1. Dy2O3 (space group Ia-3), Al on Dy's site, on the 8a site with 6 O neighbours at a mean 2.28 Å, with the pure elements as reservoirs: r2SCAN with HSE06 band edges (remark: the guest's 4f shell is frozen; not checked against measurements) formation energy with the Fermi level at midgap 3.03 eV
2. Al(CH3)2Cl adsorbed on (111)-oriented, Al/Sc-terminated Al3Sc after prior adsorption of 7.7 Br atoms per nm², lateral cell area: 1.16 nm²: rev-vdW-DF2 Bader charge on the adsorbate (net) -0.01 e, adsorption-induced work function shift Δφ 0.32 eV, ω_max of the adsorbate (harmonic) 3013 cm⁻¹
3. Ca diffusion along the Σ11 (113)[1-10] symmetric tilt grain boundary in fcc Rh: PBEsol (remark: the same calculation in r2SCAN missed its lab check) ΔE for moving the solute from its most stable bulk Rh site to the segregation site (negative = downhill) -0.61 eV
4. Ca at the Σ5 (310)[001] symmetric tilt grain boundary in bcc Mo, one solute atom per 0.78 nm²: PBEsol (remark: only its sign in r2SCAN was checked against measurements) Δ(2γ_int) per solute atom in the Rice-Wang model, solute at its most stable site on either fracture surface (negative = embrittling) -3.46 eV
5. clean Ag(100) surface after uptake of 9.0 O atoms/nm², A = 1.33 nm² per surface cell: rev-vdW-DF2//r2SCAN+rVV10 (remark: a rebuilt layer, which a real surface needn't reach; r2SCAN+rVV10 missed its lab check on level shifts) work function 5.58 eV, ΔΦ relative to the unmodified surface 1.05 eV
6. gaseous NiF(OH), name: fluoro(hydroxo)nickel: binary-encounter-Bethe (BEB) theory on G0W0 levels//ωB97X-D3(BJ) (remark: not checked against measurements) peak total electron-impact ionisation cross-section 6.60 Å², electron energy at the ionization cross section maximum 118 eV
7. AlH(CH3) adsorbed on Al/Cu-terminated η2-CuAl(001) (axes b < c < a): RPBE//rev-vdW-DF2 (remark: the same calculation in rev-vdW-DF2 missed its lab check) ΔE_form with Al(s) and CH4(g) as reference states 0.08 eV
8. amorphous TaB2 with one added B atom, largest interstitial voids as initial sites, relaxed, arithmetic mean over sites: RPBE on r2SCAN geometries (remark: not checked against measurements; a learned potential made the glass) solution energy relative to bulk B 0.38 eV
9. single Sn adatom on the bare wurtzite ZnO(10-10) surface: transition-state theory on HSE06//r2SCAN+rVV10 with r2SCAN+rVV10's prefactor (remark: the same calculation in r2SCAN+rVV10 missed its lab check on barriers; the adatom is metastable, as it's lower once it enters or rearranges the surface; assumes that the spin changes freely along the path; the prefactor is assumed, and may be tenfold off) Γ_hop per path in the easiest direction at 25 °C 860000 s⁻¹, Γ_hop per path in the easiest direction at 100 °C 2.4e+07 s⁻¹, Γ_hop per path in the easiest direction at 250 °C 1e+09 s⁻¹, Γ_hop per path in the easiest direction at 400 °C 8.4e+09 s⁻¹
10. 1st TS for Ga-O cleavage with HF2⁻(aq) as the etching species and the Ga(OH)F(H2O)-OGa(OH)2(H2O) cluster standing in for Ga2O3, 3 further explicit waters, etchant at 1 mol/L, a path on which the metal first binds the new group; at this point: Ga-F forms: ωB97M-V/SMD//B3LYP-D4 Wiberg index of the developing Ga···F bond 0.09
11. α-quartz GeO2 (space group P3121), Y on Ge's site, charge +1, spin 1, about C1 symmetry, nucleus: O with 1 Ge at 1.78 Å, with the most spin: HSE06 (remark: a lower, rearranged state exists; the ground state is unsure) site-projected net spin of p character (PAW sphere) 0.757 electrons
12. HCOOH on Ru(0001) precovered with C8H12 (1,5-cyclooctadiene) at 1.3 per nm², 1.59 nm² cell, cod: 1,5-cyclooctadiene: rev-vdW-DF2 Bader charge on the adsorbate (net) -0.13 e, adsorption-induced work function shift Δφ -0.22 eV, ω_max of the adsorbate (harmonic) 2979 cm⁻¹
13. the gas-phase dissociative electron attachment e⁻ + Pd(MeCp)(allyl) → Pd(allyl) + MeCp⁻: B2GP-PLYP-D3(BJ)//ωB97X-D3(BJ) (remark: not checked against measurements) reaction threshold energy from thermochemistry at 0 K 1.77 eV
14. a-InGaZnO (In:Ga:Zn = 2:3:1), Zn atom (bonded to 4 O; 3.05 Å from the defect) at an O vacancy holding two H (charge +2; as one H on metal and a hydroxyl; the missing O was bonded to 2 In and 1 Ga; nearest metals Ga at 1.8 Å, In at 2.1 Å, In at 2.5 Å, Ga at 2.9 Å and Zn at 3.1 Å): LAK on r2SCAN geometries (remark: such values missed their lab check; a learned potential made the glass; the sign means little, as η is near 1) nuclear quadrupole coupling constant C_Q of ⁶⁷Zn -24.9 MHz
15. a-InGaZnO (In:Ga:Zn = 1:2:1), In atom (bonded to 5 O at 2.01 to 2.19 Å), defect-free, melt-quenched sample 5: r2SCAN with semicore states (remark: such values missed their lab check, which had only other elements; a learned potential made the glass) ¹¹⁵In C_Q 259 MHz
16. HZO (space group Pc), C(O) defect, on the O sublattice with 2 Hf and 2 Zr neighbours, average bond length 2.19 Å, total magnetization 1 μB for q = +5 and 0 μB for q = +4: r2SCAN (remark: it has rearranged away from the named sites; one charge is never the lowest (negative U); an unsure charge correction; a lower structure may be missing; the host also self-traps holes; such barriers missed their lab check, and real ones can be far lower) hole capture barrier E_b (classical, CCD, initial charge state q = +4) 0.03 eV, hole capture barrier from Marcus theory (initial charge state +4) 0.03 eV